Calculated properties

An O atom (neighbours Ga at 1.84 Å (which has 4 O), Zn at 1.92 Å (4 O), In at 2.33 Å (4 O); 3.23 Å from the defect) at an O vacancy (charge +1; the missing O was bonded to 1 In, 1 Ga and 2 Zn; nearest metals In at 1.9 Å, Zn at 2.3 Å, Zn at 2.4 Å, Ga at 2.7 Å and Zn at 3.6 Å) in low-density amorphous InGaZnO$_4$ (5.24 g/cm³) was studied in DFT (r2SCAN) (remark: not checked against measurements; a learned potential made the glass; this form is never the stable one in HSE06), where its one-third of the trace of the ¹⁷O hyperfine tensor equals -61.0 MHz, its principal value of A(¹⁷O) with the smallest magnitude equals -48.7 MHz, its principal value of A(¹⁷O) with the second-largest magnitude equals -49.0 MHz and its ¹⁷O hyperfine principal value (largest in magnitude) equals -85.3 MHz.